Mo3Al8 [C2/m], W substituting for Mo (11-fold site), 1 in 9; rev-vdW-DF2 (remark: doubtful: it includes the strain energy of another functional's geometry); substitution energy 0.6 eV
L1₁-ordered PtCu, Ge substitutional on Pt, 1/16 substitution; r2SCAN+SOC (remark: doubtful: it includes the strain energy of another functional's geometry); substitution energy 0.5 eV
NbVP [P31m], Mn substituting for V, 1 in 9; r2SCAN+rVV10; substitution energy 0.6 eV
HfPd3Te7Se [P3m1, trigonal], S substitutional on Te (site 2 of 7), 1/21 substitution; HSE06 (remark: doubtful: it includes the strain energy of another functional's geometry); substitution energy 0.4 eV
Sr3Ga2As4 [C2/m, monoclinic], Zn substitutional on Ga, 1/6 substitution; SevenNet-0 (machine-learned potential); substitution energy 0.2 eV
LiAlSi [F-43m], Sb substituting for Si, 1 in 16; r²SCAN; substitution energy 0.3 eV
InGa4As3Sb2 [R3m, rhombohedral], Pb substitutional on Ga (next to 3 As and 1 Sb), 1/12 substitution; PBEsol (remark: doubtful: it relaxed to a cell whose proportions differ from the given one's by over 8%); substitution energy 1.0 eV
NbPt9Ga2 [P4/mmm, tetragonal], Cd substitutional on Ga, 1/4 substitution; PET-OMAD-S (machine-learned potential); substitution energy 0.9 eV
Cs3Li2Br5 [Cm], Se substituting for Br (3-fold site), 1 in 15; BEEF-vdW (remark: doubtful: it includes the strain energy of another functional's geometry); substitution energy 2.7 eV
Mn3Si4 [I4/mmm, tetragonal], Ge substitutional on Si (next to 8 Mn and 6 Si), 1/20 substitution; r²SCAN (remark: doubtful: the cells may be in different spin or electronic states, so their differences needn't come from the stated change); substitution energy 0.9 eV
SrV3O7 [Pmmn, orthorhombic], P substitutional on O (2-fold site), 1/28 substitution; HSE06; substitution energy 5.6 eV
β-B3Si, Fe substitutional on Si (site 1 of 2), 1/8 substitution; SOGGA11 (remark: doubtful: it includes the strain energy of another functional's geometry); substitution energy 2.2 eV